DFT results

formula  system  method  remark  integrated spin density summed over all Li sites [electrons]  integrated spin density summed over all Mg sites [electrons]  integrated spin density summed over all N sites [electrons]  integrated spin density summed over all O sites [electrons]
B1 MgO  Li atom occupying a Mg lattice site neighboring a N atom occupying an O lattice site, +1 charge state, S = 1/2, symmetry close to C1  PBEsol on HSE06 geometries  this charge is never the stable one  0.00  0.06  0.65  0.29